DFT results

Experiment gives ZnMoO4 (wolframite, P2/c) at ambient pressure a band gap of 3.22 eV. With DFT (PBEsol), we obtain for ZnMoO4 (I41/a) (at 8 GPa) a calculated direct gap E$_{g}$,dir of 1.535 eV.

Calculations on Ca4PbTe5 (I4/mmm) (at 2 GPa) with r2SCAN meta-GGA yield a static relative permittivity of 21.2.